First-principles data

## Mg2(difluoroterephthalate)(terephthalate)(tetrazine)
The DFT code (rVV10) results
magnitude of the NF3 adsorption energy: 23.7 kJ mol⁻¹
mass density: 0.683 g cm⁻³
largest included sphere diameter: 9.27 Å
largest free sphere diameter: 7.4 Å